Calculations on VMg3N3 (space group No. 63) with DFT (PBEsol) yield a D_calc of 3.332 g/cc, an average nearest-neighbour interatomic distance of 1.951 Å, a unit-cell parameter a of 7.739 Å, a lattice parameter b of 9.617 Å, a lattice parameter c of 4.443 Å and an average distance from the Mg site to its 5 nearest neighbors of 2.276 Å.
With DFT (PBEsol), we obtain for Cd2SSe (space group No. 9) a D_calc of 5.265 g/cc, an average nearest-neighbour interatomic distance of 2.556 Å, a unit-cell parameter a of 8.436 Å, a lattice parameter b of 14.61 Å, a lattice parameter c of 8.066 Å and a β angle of the conventional unit cell of 121.5 deg.
With DFT (PBEsol), we obtain for TiZrBa2O6 (space group No. 225) (uniaxial strain ∥ [110]: +0.5%) a D_calc of 6.257 g/cc, an average nearest-neighbour interatomic distance of 2.169 Å, a minimum distance from Ti to its nearest neighbors of 1.973 Å, a maximum distance from Ti to its first-shell neighbors of 1.980 Å and a mean transverse normal strain of -0.123 %.
With DFT (PBE), we obtain for NbScGe2 (space group No. 31) a D_calc of 6.610 g/cc, an average nearest-neighbour interatomic distance of 2.641 Å, a unit-cell parameter a of 3.803 Å, a lattice parameter b of 7.070 Å, a lattice parameter c of 5.291 Å and an average distance from the Ge site to its 9 nearest neighbors of 2.748 Å.
Calculations on CoZrGe2 (space group No. 26) with DFT (PBEsol) yield a D_calc of 7.781 g/cc, an average nearest-neighbour interatomic distance of 2.459 Å, a unit-cell parameter a of 3.004 Å, a lattice parameter b of 6.812 Å, a lattice parameter c of 6.162 Å and an average distance from the Co site to its 6 nearest neighbors of 2.425 Å.
With DFT (PBEsol), we obtain for B3NAsSb (space group No. 156) a D_calc of 5.337 g/cc, an average nearest-neighbour interatomic distance of 1.871 Å, a unit-cell parameter a of 3.297 Å, a lattice parameter c of 8.036 Å and an average distance from the N site to its 4 nearest neighbors of 1.852 Å.
With DFT (r2SCAN), we obtain for InAg (space group No. 123) (Cmmm symmetry prior to relaxation) a D_calc of 9.044 g/cc, an average nearest-neighbour interatomic distance of 3.056 Å, a unit-cell parameter a of 3.097 Å, a lattice parameter c of 4.262 Å and a shortest Ag–X distance (X any atom) of 3.056 Å.
Calculations on rock-salt CrN (space group No. 225) with DFT (LDA) (remark: not the ground state) yield a D_calc of 6.886 g/cc, an average nearest-neighbour interatomic distance of 1.996 Å, a unit-cell parameter a of 3.993 Å and an average distance from the Cr site to its 6 nearest neighbors of 1.996 Å. Experiment gives CrN (Fm-3m) a density of 6.14 g/cm³ (fcc) and a = 4.14 Å (fcc metal lattice, 298 K).
With DFT (PBEsol), we obtain for TiMoN2 (space group No. 123) a D_calc of 7.434 g/cc, an average nearest-neighbour interatomic distance of 2.122 Å, a unit-cell parameter a of 3.001 Å, a lattice parameter c of 4.261 Å and an average distance from the Mo site to its 6 nearest neighbors of 2.125 Å.
Calculations on VZrSi2 (space group No. 47) with DFT (PBE) yield a D_calc of 5.284 g/cc, an average nearest-neighbour interatomic distance of 2.652 Å, a unit-cell parameter a of 3.631 Å, a lattice parameter b of 3.867 Å, a lattice parameter c of 4.439 Å and an average distance from the Zr site to its 12 nearest neighbors of 2.821 Å.
With DFT (PBE), we obtain for NbTaAu2S6 (space group No. 26) a D_calc of 6.433 g/cc, an average nearest-neighbour interatomic distance of 2.388 Å, a unit-cell parameter a of 3.590 Å, a lattice parameter b of 12.28 Å, a lattice parameter c of 10.08 Å and an average distance from the Au site to its 4 nearest neighbors of 2.490 Å.
Calculations on Al3GaSb4 (space group No. 8) with DFT (PBEsol) yield a D_calc of 4.540 g/cc, an average nearest-neighbour interatomic distance of 2.660 Å, a unit-cell parameter a of 14.44 Å, a lattice parameter b of 4.355 Å, a lattice parameter c of 7.537 Å and a β angle of the conventional unit cell of 100.1 deg.